{"compound": "tetragonal Cu4AgZn4Ga", "space_group": "P4/m", "method": "a learned potential, quasi-harmonic to first order, on a structure that the potential relaxed and DFT didn't", "orientationally averaged coefficient of linear thermal expansion α at 300 K from a machine-learned interatomic potential [×10⁻⁶ K⁻¹]": 20.7, "MLIP-predicted mode-averaged Gruneisen parameter at T = 300 K": 2.41, "MLIP-predicted isochoric thermal pressure coefficient at 300 K [MPa/K]": 7.15, "MLIP-predicted coefficient of thermal expansion αa at 300 K [×10⁻⁶ K⁻¹]": 14.0, "MLIP-predicted axial thermal expansion coefficient αb at 300 K [×10⁻⁶ K⁻¹]": 14.0, "coefficient of linear thermal expansion parallel to c at 300 K (machine learning force field) [×10⁻⁶ K⁻¹]": 34.0}
{"compound": "LiBeTiF7", "space_group": "R3", "method": "a learned potential, quasi-harmonic to first order, on a structure that the potential relaxed and DFT didn't", "orientationally averaged coefficient of linear thermal expansion α at 300 K from a machine-learned interatomic potential [×10⁻⁶ K⁻¹]": 21.7, "MLIP-predicted mode-averaged Gruneisen parameter at T = 300 K": 0.39, "MLIP-predicted isochoric thermal pressure coefficient at 300 K [MPa/K]": 0.81, "MLIP-predicted coefficient of thermal expansion αa at 300 K [×10⁻⁶ K⁻¹]": 40.0, "MLIP-predicted axial thermal expansion coefficient αb at 300 K [×10⁻⁶ K⁻¹]": 40.0, "coefficient of linear thermal expansion parallel to c at 300 K (machine learning force field) [×10⁻⁶ K⁻¹]": -14.7}
{"compound": "rhombohedral HfTaW2", "space_group": "R3m", "method": "a learned potential, quasi-harmonic to first order, on a structure that the potential relaxed and DFT didn't", "orientationally averaged coefficient of linear thermal expansion α at 300 K from a machine-learned interatomic potential [×10⁻⁶ K⁻¹]": 4.8, "average coefficient of linear thermal expansion between 300 and 1000 K from a machine-learned interatomic potential [×10⁻⁶ K⁻¹]": 5.0, "MLIP-predicted mode-averaged Gruneisen parameter at T = 300 K": 1.45, "MLIP-predicted isochoric thermal pressure coefficient at 300 K [MPa/K]": 3.16, "MLIP-predicted coefficient of thermal expansion αa at 300 K [×10⁻⁶ K⁻¹]": 5.1, "MLIP-predicted axial thermal expansion coefficient αb at 300 K [×10⁻⁶ K⁻¹]": 5.1}
{"compound": "triclinic Al6TaV3O16", "space_group": "P-1", "method": "a learned potential, quasi-harmonic to first order, on a structure that the potential relaxed and DFT didn't", "orientationally averaged coefficient of linear thermal expansion α at 300 K from a machine-learned interatomic potential [×10⁻⁶ K⁻¹]": 5.3, "average coefficient of linear thermal expansion between 300 and 1000 K from a machine-learned interatomic potential [×10⁻⁶ K⁻¹]": 7.1, "MLIP-predicted mode-averaged Gruneisen parameter at T = 300 K": 1.24, "MLIP-predicted isochoric thermal pressure coefficient at 300 K [MPa/K]": 3.73}